r2SCAN predicts that B5N3PAs [Imm2, No. 44] has a formation energy of -0.4 eV/atom.
PBEsol gives HfTiIn [P4/nmm, No. 129] a formation energy of 0.0 eV/atom.
PET-OMat-S (machine-learned potential) gives Sc3Pt2Au [P4/mmm, No. 123] a formation energy of -1.1 eV/atom.
BEEF-vdW predicts that Ca2Rh3 [Immm, No. 71] (remark: doubtful: it includes the strain energy of another functional's geometry) has a formation energy of -0.3 eV/atom.
HSE06 predicts that Sr2TiSnO6 [C2/m, No. 12] has a formation energy of -2.8 eV/atom.
PBEsol gives Hf2N2S [I4/mmm, No. 139] a formation energy of -1.6 eV/atom.
PBEsol predicts that Fr2K2OCl2 [I4/mmm, No. 139] has a formation energy of -1.6 eV/atom.
HSE06 predicts that AgAu5Cd2 [I4/mmm] has a formation energy of -0.1 eV/atom.